## MnFePt6 (space group Fm-3m)
PET-OMat-S (machine-learned potential) results
remark: not the ground state
G_Hill: 76.26 GPa
VRH-averaged elastic modulus E: 203.4 GPa
C11: 271.4 GPa
C12: 170.6 GPa
C44: 100.7 GPa